Calculated properties

At the HSE06 hybrid DFT level, CdZn3S2Te2 in Cm, #8 shows a calculated widest gap near the Fermi level of 0.948 eV and a calculated gap between filled and empty levels of 0.948 eV.
According to AM05, a copper-for-zinc substitution in CaMgYZn in F-43m, #216 (1-in-8 replacement) has a density of states within about 0.4 eV of the Fermi level of 0.762 states/eV per atom.